Computed values

titanium boride (TiB2) (No. 191), C hopping between interstitial positions, highest-lying saddle configuration for diffusion in 3D, carbon neighboured by 2 B, host boron dislodged from lattice sites; DFT (r2SCAN); vibrational energy ħω of C in the fixed host (lower of two modes across the path): 52 meV; vibrational energy ħω of C in the fixed host (higher of two modes across the path): 144 meV
Ir (No. 225), substitutional-interstitial Mn-N pair (Mn on the Ir site), periodic simulation cell of 108 sites; PBEsol on rescaled r2SCAN geometries (remark: not checked against measurements; the functionals find different magnetic states; only an order of magnitude, with no vibrational entropy); log10 of the equilibrium pairing constant (the pairs' concentration over the product of the lone atoms', all per host atom, in dilute solution at 100 °C): 10.9; log10 of the equilibrium pairing constant (the pairs' concentration over the product of the lone atoms', all per host atom, in dilute solution at 400 °C): 6.3